HSE06 hybrid DFT predicts that ScNb3O6 (P-62m) has a theoretical smallest direct band-gap energy Eg,dir of 2.00 eV.

HSE06 hybrid DFT gives CdFe2Te4 (I-4) a theoretical smallest direct band-gap energy Eg,dir of 1.41 eV and a theoretical Eg^SOC of 1.19 eV.

r2SCAN meta-GGA predicts that Y3MoN5 (P21/c) has a theoretical smallest direct band-gap energy Eg,dir of 1.54 eV.

HSE06 hybrid DFT predicts that Mn2PN3 (Cmc21) has a theoretical smallest direct band-gap energy Eg,dir of 3.85 eV.